Computed values

amorphous phase of Al$_{2}$SiO$_{5}$, reaction Al-O + HF → Al-F + H-O of one molecule with one Al-O bond, at one 1.8 Å bond picked as typical, with the attacked Al bonded to 4 O, and the leaving O to 1 Si and 2 Al at angles of 92° and 138° to the bond, in the product; r2SCAN+rVV10 (remark: a learned potential made the glass); interatomic distance from the attacked Al center to the leaving-group O 3.00 Å; Al–F distance (attacked atom to the molecule's F) 1.72 Å; distance between the attacking molecule's fluorine and the transferring hydrogen 3.39 Å; distance between the leaving O and the transferred H 1.00 Å
AlN (wurtzite), Sc content 33.3% of cation sites, uniform switching path through layered-hexagonal, (0001) film, ε$_{biax}$ = +3%, one quasirandom Al$_{32}$Sc$_{16}$N$_{48}$ cell; LDA; ferroelectric polarization P$_{s}$ along c, half of the total reversal 2P_s 76.9 μC cm⁻²
amorphous In-Ga-Zn oxide (In:Ga:Zn = 1:1:4), O atom (neighbours Ga at 1.83 Å (which has 4 O), Ga at 1.94 Å (5 O), Zn at 1.96 Å (4 O)), defect-free, quenched sample 2, 1 eV broadening, energy scale calibrated to ZnO's measured peak; r2SCAN with half a core hole (remark: such values missed their lab check; a learned potential made the glass); O K-edge absorption onset at a cross section of 0.25 Mb 532.38 eV; centroid energy of the O K-edge absorption spectrum between 528 and 548 eV 539.22 eV; energy of the 1st of 2 peaks in the oxygen K-edge X-ray absorption spectrum 534.4 eV; hν at the 2nd of 2 O K-edge absorption maxima 537.8 eV
α-Al$_{2}$O$_{3}$(0001) slab with a fluorinated surface holding 15.3 F per nm², reaction Al* + F* + HI(g) → AlI* + HF(g) at a top Al atom (originally bonded to 3 O and 3 F), simulation cell with a 1.37 nm² cross-section parallel to the surface; r2SCAN+rVV10 (remark: not checked against measurements); ΔE of ligand uptake 1.92 eV
clean ($\bar{1}$11) facet of m-HfO$_{2}$, etch step PF3(g) → F (on 1 Hf) + PF2 (on 2 Hf and 1 O) (PF3 breaking its P-F bond), simulation cell with a 1.31 nm² cross-section parallel to the surface; r2SCAN+rVV10 (remark: the saddle covers only a later part of the step); r(F-P) at the TS, bond broken 2.21 Å; lower bound on ν‡, the imaginary frequency at the saddle point 76 cm^-1
bcc Mo(110) / Pmmn Cu3Al(100) junction, bottom-to-top order, 10:3 surface-cell match, maximum strain 1.1%, 5° twist between close-packed rows of successive crystals; r2SCAN (remark: an idealized interface); interfacial layer separation between the bottom Mo and the top Cu$_{3}$Al 2.29 Å; shortest Mo-Al distance between the lower Mo and the upper Cu$_{3}$Al 2.70 Å; shortest Mo-Cu distance between the lower Mo and the upper Cu$_{3}$Al 2.66 Å
low-density amorphous structure of InGaZnO$_{4}$ at 5.53 grams per cubic centimetre, In atom (with a share of the trapped electrons; neighbours O at 2.09, 2.23, 2.31 and 2.42 Å; nearest metal Zn at 2.79 Å; 1.69 Å from the defect) at an O vacancy holding one H (charge -1; as H on metal; the missing O was bonded to 2 In and 1 Zn; nearest metals Zn at 1.7 Å, In at 1.7 Å, In at 2.3 Å, Zn at 3.2 Å and In at 3.3 Å); r2SCAN (remark: such values missed their lab check, which had only other elements; a learned potential made the glass; metals trap two of the electrons, and in HSE06 such forms are almost never as stable as charge +1); nuclear quadrupole interaction constant C_Q(¹¹⁵In) -235 MHz; EFG asymmetry parameter η 0.58
gaseous MoO2Cl(OiPr), name: chloro(isopropoxo)dioxomolybdenum; B2GP-PLYP-D3(BJ)//ωB97X-D3(BJ) (remark: not checked against measurements; spin-contaminated); vertical ionisation energy (VIE) 11.36 eV
amorphous phase of In-Ga-Zn-O with 4:1:1 cation stoichiometry, O atom (bonded to 3 In and 1 Zn at 2.01 to 2.44 Å), quenched structure 4, no defects; LAK on r2SCAN geometries (remark: such values missed their lab check; a learned potential made the glass); ¹⁷O quadrupolar coupling constant C_Q 3.71 MHz
clean (111) facet of Cu$_{2}$O, ordered monolayer of the phosphonic acid C11H25O4P (R-PO(OH)2 → RPO3H* + H*, R = 11-hydroxyundecyl, H* on a surface anion), 3-molecule cell, 4.84 molecules/nm²; BEEF-vdW on rev-vdW-DF2 geometries (remark: this kind of calculation missed its lab check; such changes were mostly too negative; a non-stoichiometric surface may be more stable; not every molecule is bonded to the surface; protons moved, so the layer isn't quite the equation's product; includes a rearrangement of the surface); work function shift relative to the uncoated surface, from the vacuum potential step in the absence of band bending 0.03 eV
tetragonal Cu$_{2}$YGe$_{2}$ (I4/mmm), DFT-r2SCAN optimised crystal structure; PBEsol; ballistic-limit conductance per cross-sectional area, current crossing the (001) plane 0.454 ×10¹⁵ S/m²; ballistic-limit conductance per cross-sectional area, current crossing the (100) plane 0.434 ×10¹⁵ S/m²; ballistic-limit conductance per cross-sectional area, current crossing the (110) plane 0.422 ×10¹⁵ S/m²; ballistic-limit conductance per cross-sectional area, current crossing the (101) plane 0.440 ×10¹⁵ S/m²; ballistic-limit conductance per cross-sectional area, current crossing the (111) plane 0.426 ×10¹⁵ S/m²
AlH$_{3}$(N(CH$_{3}$)$_{3}$) on Cu(111); r2SCAN+rVV10//rev-vdW-DF2 (remark: the same calculation in rev-vdW-DF2 missed its lab check on binding energies); adsorption free energy in the harmonic approximation at 200 °C and 10 Pa -0.72 eV; adsorption free energy in the harmonic approximation at 300 °C and 10 Pa -0.46 eV; adsorption free energy in the harmonic approximation at 400 °C and 10 Pa -0.21 eV
gas-phase reaction Ti(iPr)(NMe2)3 → TiH(NMe2)3 + propene; CCSD(T)//PBE0-D3(BJ) (remark: not checked against measurements); reaction enthalpy at 298 K 103.3 kJ/mol
N$_{2}$H$_{4}$ on Rh(111) with 4.0 preadsorbed NH per nm², 1.01 nm² of surface per periodic cell; rev-vdW-DF2; shortest interfacial N–Rh bond, adsorbate N to surface Rh 2.12 Å; nitrogen–hydrogen bond length in the adsorbate 1.03 Å; intramolecular N–N bond length of the adsorbed species 1.46 Å
amorphous Ta$_{36}$Si$_{14}$N$_{50}$ with one Ta atom replaced by Na, unweighted average over sites; PBEsol on r2SCAN geometries (remark: not checked against measurements; a learned potential made the glass; only 1 site gave a value); substitution energy relative to bulk Na and bulk Ta 1.49 eV
CH$_{3}$C(C)CH$_{2}$* + O* → CH$_{3}$C(C)CH* + OH* step on the (110) surface of W; harmonic transition-state theory on rev-vdW-DF2 (remark: this method missed its lab check on barriers); log10 of the forward reaction rate per site in s⁻¹ at unit coverages and 200 °C 0.7; log10 of the forward reaction rate per site in s⁻¹ at unit coverages and 300 °C 2.9; log10 of the forward reaction rate per site in s⁻¹ at unit coverages and 400 °C 4.5; log10 of the reverse rate constant in s⁻¹ at 300 °C, per site at unit coverages 8.4
O vacancy near the amorphous Al$_{2}$O$_{3}$/β-Ga$_{2}$O$_{3}$($\bar{2}$01) interface, 3.4 Å into the amorphous Al2O3 from interface 2, at a site bonded to 3 Al, Fermi level at the VBM of β-Ga2O3, against O2 molecules; r2SCAN (remark: one site in one model; not checked against measurements); E^f (q = +1) 4.05 eV; E^f (q = 0) 6.93 eV
amorphous In-Ga mixed oxide with a molar In-to-Ga ratio of 1:1, Ga atom (bonded to 5 O; 3.84 Å from the defect) at an O vacancy (charge +2; the missing O was bonded to 3 In and 1 Ga; nearest metals In at 2.2 Å, Ga at 2.3 Å, In at 2.5 Å, In at 2.6 Å and Ga at 3.8 Å); HSE06 on r2SCAN geometries (remark: such values missed their lab check; a learned potential made the glass); gallium-71 quadrupolar coupling C_Q 23.2 MHz
orthorhombic NiSi (Pnma), silicon-site vacancy; RPBE + dilute-defect thermodynamics with r2SCAN vibrations (remark: the same calculation in r2SCAN missed its lab check on diffusion in compounds); base-10 logarithm of the equilibrium number of defects per lattice site at 400 °C in the stoichiometric compound -9.9; log10 of the equilibrium defect concentration per lattice site at 400 °C with 0.2 at.% excess Ni -5.2; log10 of the equilibrium defect concentration per lattice site at 400 °C with 0.2 at.% excess Si -15.2
the gas-phase ion-pair formation e⁻ + MoO2Cl2(py) → MoO2Cl(py)⁺ + Cl⁻ + e⁻, py: pyridine; B2GP-PLYP-D3(BJ)//ωB97X-D3(BJ) (remark: not checked against measurements); thermochemical onset at 0 K 6.62 eV
Si, indium at a substitutional site adjacent to aluminum at a substitutional site, charge -1, spin 1/2, about C3v symmetry, nucleus: Al with 3 Si at 2.39 to 2.40 Å and 1 In at 2.71 Å, part of the defect and with the most spin; HSE06; aluminum-27 nuclear quadrupole coupling eQV_zz/h 13.3 MHz; EFG asymmetry parameter η 0.00; net spin within the atom's Voronoi cell 0.280 electrons; PAW-sphere s spin population of the atom 0.006 electrons; net p-electron spin within the atom's projector augmented-wave sphere 0.083 electrons; atomic d spin population ρ$_{d}$ (PAW sphere) 0.005 electrons
β-Ga2O3 (C2/m), C on O's site next to N on O's site, charge -1, at a 3-fold site of O, C1 but nearly Cs symmetry; r2SCAN; carbon–nitrogen bond distance in the defect center 1.564 Å; net μ$_{spin}$ 0 μB
aqueous [Zn(NH3)5]²⁺, trigonal bipyramidal, singlet; B3LYP-D4/C-PCM with no outer waters; shortest bond length from Zn to ammonia 2.102 Å; longest bond length from Zn to ammonia 2.232 Å
Pca21-phase ZrO$_{2}$ with Ge on 6.25% of cation sites, the Ge dopants taking adjacent cation planes normal to the polar phase's c axis in succession, tetragonal-phase-mediated homogeneous ferroelectric switching, Zr$_{30}$Ge$_{2}$O$_{64}$ supercell, zero external stress; r2SCAN+rVV10 (remark: not checked against measurements); energy offset of the reversed-polarization state from the starting state, without dopant migration 0.0 meV per formula unit; ferroelectric polarization P$_{s}$ along c, half of the total reversal 2P_s 41.7 μC cm⁻²